Calculated properties

SnSe2, sheet by HSE03 => calculated minimum direct band gap 1.603 eV
CdMgZn2Te4 (space group Pmm2), +4.5% uniaxial strain along [010] by PBE => volume 32.9 Å³/atom
SnGeS2Se2 (space group #6), +2.4% uniaxial strain along [001] by PET-OMAD-S+D3(BJ) (machine-learned potential) => total energy per atom referenced to zero strain 3.727 meV/atom, tension-positive uniaxial stress 2.349 GPa
ordered Ta1.5Nb0.5O5 (space group #6) by PBE => hole conductivity effective mass (directional harmonic mean) 2.008 mₑ